Computed values

At the HSE level, Gd$_{2}$O$_{3}$ (R$\bar{3}$c) shows a computed band gap of 5.5 eV. Experimentally, Gd2O3 (bixbyite, Ia-3) has a band gap of 5.3 eV.
At the HSE level, Fr2ThF6 (Immm) shows a computed band gap of 7.9 eV.
At the HSE level, CaBi$_{2}$O$_{4}$ (C2/c) shows a computed band gap of 3.7 eV.
According to r²SCAN, Ce1 Ru4 Sb12 (Im-3, no. 204) has a computed band gap of 0.0 eV. Experiment gives it an optical gap of 0.05 eV (filled skutterudite, zero gap from resistivity, optical).